Fd-3m C(100) on C2/c BiVO4(010)
functional: r2SCAN+rVV10
work of separation W_sep: 2.36 J/m2
closest atomic contact across the interface: 1.39 Å
interface dipole: 0.608 eV

Sb2Te3 (0001)/trigonal La2O3 (01-11) junction
functional: r2SCAN+rVV10
work of separation W_sep: 0.370 J/m2
closest atomic contact across the interface: 3.12 Å
interface dipole: 0.254 eV

F-43m InAs(110) on R-3m CaCN2(01-12)
functional: r2SCAN+rVV10
work of separation W_sep: 0.398 J/m2
closest atomic contact across the interface: 2.39 Å
interface dipole: 1.00 eV

HfMo2 (111)/MgAu (110) junction, lattice match 4
functional: r2SCAN+rVV10
work of separation W_sep: 3.36 J/m2
closest atomic contact across the interface: 2.76 Å
contact potential difference: 0.659 eV